| formula | space group | case | theory | remark | result |
|---|---|---|---|---|---|
| BaMgAg2Nb2O8 | P-3 | - | r²SCAN | - | bulk modulus B 89 GPa |
| Fe3Al2Si | P-3m1 | - | LDA | - | D(E) averaged from about 0.2 eV below to about 0.2 eV above E_F 0.976 states/eV per atom; largest atomic spin magnetic moment 0.000 Bohr magnetons; spin polarization ratio near the Fermi energy -42.53 % |
| Ni2PtAl3 | P3m1 | -0.5% biaxial strain parallel to (10-10) | LDA | - | D(E) averaged from about 0.2 eV below to about 0.2 eV above E_F 0.498 states/eV per atom |
| Cr4NiGaC2 | P-6m2 | - | r²SCAN | - | V/N 10.6 Å³/atom |
| Pt5Zn3 | Cmmm | +2% uniaxial strain along [001] | GGA-PBEsol | - | D(E) averaged from about 0.2 eV below to about 0.2 eV above E_F 0.525 states/eV per atom; E_strain 2.345 meV atom⁻¹; uniaxial stress (+ tensile, − compressive) 2.963 GPa |
| Ba4YSbSe8 | Cmmm | - | vdW-DF-C09 | doubtful: it includes the strain energy of another functional's geometry | ΔE_f -1.58 eV per atom |
| Ba5Se2S2Te | Immm | - | LDA | doubtful: it includes the strain energy of another functional's geometry | ΔE_f -2.17 eV per atom |
| MnPd5 | Amm2 | [100] axis strained uniaxially by -1.5% | r²SCAN | - | magnetic moment per atom 0.00 μB/atom |
| ScRhIn5 | P4/mmm | [100] axis strained uniaxially by +1% | LDA | - | D(E) averaged from about 0.2 eV below to about 0.2 eV above E_F 0.358 states/eV per atom |
| NbCoNiCu | Pmmm | - | HSEsol | - | V/N 11.9 Å³/atom |
| Hf5Au3 | P4/mmm | +4.5% shear, axes [110] and [001] | PET-MAD-S 1.6 (machine-learned potential) | - | E_strain 9.176 meV atom⁻¹; shear stress component 3.302 GPa |
| Sr4Mg4SnSb3 | Pm | - | HSE | - | computed E_gap 0.00 eV |
| Ir5Au | Cmmm | - | mBEEF | - | D(E) averaged from about 0.2 eV below to about 0.2 eV above E_F 1.258 states/eV per atom |
| Cs2AgCuBr6 | I4/mmm | +1% biaxial strain parallel to (001) | HSE | doubtful | computed smallest direct gap 0.548 eV |
| MoMnFeZn | F-43m | -4.5% biaxial strain in the (001) plane | LDA | - | magnetic moment per atom 0.18 μB/atom |
| CaCdPH | P6_3mc | - | r²SCAN | - | m_h* (harmonic average over directions) 0.646 m_0 |
| Li3VO4 (lithium orthovanadate) | P2/c | [010] axis strained uniaxially by -2% | HSE | - | d_max from V to its first coordination shell 1.851 Å; mean strain normal to the load axis 0.339 % |
| Sb2GaP2As | Imm2 | - | r²SCAN | - | ΔE_f 0.19 eV per atom |
| ZrSnSe4 | Imm2 | - | HSE12s | - | computed smallest direct gap 1.251 eV |
| Ta2VWN4 | P3m1 | -3.6% biaxial strain parallel to (0001) | r²SCAN+rVV10 | - | D(E) averaged from about 0.2 eV below to about 0.2 eV above E_F 0.220 states/eV per atom |
| Ti2InN | R3m | -4.5% biaxial strain parallel to (11-20) | rSCAN | - | D(E) averaged from about 0.2 eV below to about 0.2 eV above E_F 0.492 states/eV per atom; ⟨v_F⟩ 3.068 10⁵ m/s |
| Ta7Co6 | R-3m | -0.5% biaxial strain parallel to (0001) | EAM (force field) | - | V/N 14.5 Å³/atom |
| CaSnO3 (calcium stannate) | R-3 | -4.5% biaxial strain parallel to (0001) | r²SCAN | doubtful: two programs disagree under PBEsol | E_strain 55.85 meV atom⁻¹ |
| Co3PdNi4 | Cm | - | optPBE-vdW | - | D(E) averaged from about 0.2 eV below to about 0.2 eV above E_F 1.163 states/eV per atom; spin polarization ratio near the Fermi energy -74.03 %; largest atomic spin magnetic moment 1.702 Bohr magnetons |